8H-silicon carbide, -1.5% equibiaxial strain in (0001); PBE; effective mass of electrons 0.38 m_0; vs experimental value: unstrained SiC (phase not stated): electron mass 0.6 m_e
TiO2-II [Pbcn]; PBE (remark: doubtful); effective mass of electrons 2.00 m_0; vs experimental value: TiO2 (anatase, I41/amd): electron mass 1 m_e (single crystal)
AlIn4P5 [R3m], -1.2% equibiaxial strain in (10-10); PBE; effective mass of electrons 0.08 m_0
CsHgAs3O6 [R3], +2% biaxial strain in the (0001) plane; r²SCAN (remark: doubtful: two programs disagree under PBEsol); effective mass of electrons 1.15 m_0
SnZrPb2O6 [P4mm]; optB88-vdW; effective mass of electrons 0.41 m_0
AuLi3O2 [R-3c]; PBE; effective mass of electrons 0.94 m_0
AlGa4P5 [R3m], -0.75% equibiaxial strain in (0001); LDA; effective mass of electrons 0.38 m_0
Ti2N2O [Cmc2_1], fixed Ge2N2O cell; PBEsol (remark: doubtful); effective mass of electrons 1.13 m_0
Fe2BiAlO6 [R3], uniaxially strained by +3% along [0001]; PBEsol (remark: doubtful); effective mass of electrons 1.73 m_0
GeSi2O6 [C222]; PBE; effective mass of electrons 0.55 m_0
InGa5N6 [Cm], -1% biaxial strain in the (001) plane; PBE; effective mass of electrons 0.13 m_0
Rb2GeSe3 [C2/m], uniaxially strained by -2.4% along [001]; PBEsol; effective mass of electrons 1.00 m_0
ZnHgS2 [P3m1]; PBEsol (remark: doubtful: the gap is so narrow that the bands may be inverted); effective mass of electrons 0.05 m_0
Mg3SeTe2 [Imm2]; PBEsol; effective mass of electrons 0.17 m_0
InGa2P2As [P3m1]; r²SCAN; effective mass of electrons 0.10 m_0
titanium orthosilicate (TiSiO4) [F-43m]; PBEsol; effective mass of electrons 3.72 m_0
Cd4P6ICl [C2], +1.6% biaxial strain in the (010) plane, other dimensions held; PBE; effective mass of electrons 0.33 m_0
Mg6ZnO7 [R-3m], -2.25% biaxial strain in the (10-10) plane; PBE; effective mass of electrons 0.44 m_0
Zr2GeSiO8 [I-4], -3.6% strain along [001], no Poisson relaxation; PBE; effective mass of electrons 1.74 m_0
HgCuLiI4 [P222]; mBJ; effective mass of electrons 0.37 m_0
SnCs2Br3I3 [Fmm2]; MS2; effective mass of electrons 0.29 m_0
GeSnO4 [Cmmm]; r²SCAN; effective mass of electrons 0.22 m_0
MoW3S6Se2 [Imm2], -1% equibiaxial strain in (010); GFN1-xTB (tight binding) (remark: doubtful); effective mass of electrons 0.95 m_0
NaAgS [Cmcm]; AM05; effective mass of electrons 0.41 m_0